First-principles data

- Ca4Ag2Sn [R-3m]: DFT (r2SCAN) imaginary part of the interband dielectric function at 0.5 eV 37, imaginary part of the interband dielectric function at 0.75 eV 31, imaginary part of the interband dielectric function at 1 eV 30, imaginary part of the interband dielectric function at 1.25 eV 31, imaginary part of the interband dielectric function at 1.5 eV 21, imaginary part of the interband dielectric function at 2 eV 15
- SrCaLa2Pt [P4/mmm]: DFT (r2SCAN) imaginary part of the interband dielectric function at 3 eV 6.5, imaginary part of the interband dielectric function at 5 eV 4.3
- ZrVAs [I4/mmm]: DFT (r2SCAN) imaginary part of the interband dielectric function at 3 eV 12, imaginary part of the interband dielectric function at 5 eV 10
- La4GeBi2Se [P2/m]: r²SCAN+rVV10 imaginary part of the interband dielectric function at 0.5 eV 24, imaginary part of the interband dielectric function at 0.75 eV 15, imaginary part of the interband dielectric function at 1 eV 13, imaginary part of the interband dielectric function at 1.25 eV 12, imaginary part of the interband dielectric function at 1.5 eV 11, imaginary part of the interband dielectric function at 2 eV 7.6
- Ni2CuSb [Fm-3m]: DFT (r2SCAN) imaginary part of the interband dielectric function at 0.5 eV 5.8, imaginary part of the interband dielectric function at 0.75 eV 2.2, imaginary part of the interband dielectric function at 1 eV 2.3, imaginary part of the interband dielectric function at 1.25 eV 5.9, imaginary part of the interband dielectric function at 1.5 eV 7.4, imaginary part of the interband dielectric function at 2 eV 5.7
- Mg2AlB6 [Pbam]: DFT (r2SCAN) imaginary part of the interband dielectric function at 3 eV 5.6, imaginary part of the interband dielectric function at 5 eV 9.7
- Sc6PtZn5 [Cmmm]: DFT (r2SCAN) imaginary part of the interband dielectric function at 3 eV 9.9, imaginary part of the interband dielectric function at 5 eV 8.0
- Ti2NiCu3 [Fddd]: DFT (r2SCAN) imaginary part of the interband dielectric function at 3 eV 14, imaginary part of the interband dielectric function at 5 eV 9.6
- Ca3Pd9GeB2 [P-3m1]: DFT (r2SCAN) imaginary part of the interband dielectric function at 0.5 eV 62, imaginary part of the interband dielectric function at 0.75 eV 37, imaginary part of the interband dielectric function at 1 eV 27, imaginary part of the interband dielectric function at 1.25 eV 23, imaginary part of the interband dielectric function at 1.5 eV 19, imaginary part of the interband dielectric function at 2 eV 18
- Zr8In [I4/mmm]: DFT (r2SCAN) imaginary part of the interband dielectric function at 0.5 eV 107, imaginary part of the interband dielectric function at 0.75 eV 73, imaginary part of the interband dielectric function at 1 eV 60, imaginary part of the interband dielectric function at 1.25 eV 36, imaginary part of the interband dielectric function at 1.5 eV 28, imaginary part of the interband dielectric function at 2 eV 20
- Pd5SbP [P4/mmm]: DFT (r2SCAN) imaginary part of the interband dielectric function at 3 eV 13, imaginary part of the interband dielectric function at 5 eV 6.7
- Sr3Zn4In2 [C2/m]: DFT (r2SCAN) imaginary part of the interband dielectric function at 0.5 eV 66, imaginary part of the interband dielectric function at 0.75 eV 36, imaginary part of the interband dielectric function at 1 eV 29, imaginary part of the interband dielectric function at 1.25 eV 29, imaginary part of the interband dielectric function at 1.5 eV 26, imaginary part of the interband dielectric function at 2 eV 12